Computed values

At the r2SCAN+rVV10 level, an N atom (in C2H6N; bonded to 2 C, and to Ti of the surface) of the adsorbed product of the step Zr(NMe2)4 → Zr(NMe2)3* + NMe2* on bare TiN(100) (coverage 0.86 per nm²) (remark: the program warned about the relaxation's electronic state; the product may have lower forms) shows a bond length N-C of 1.44 Å, a bond length N-Ti (to the surface) of 1.99 Å and a height above the adsorbate-free surface's top heavy atom of 2.1 Å.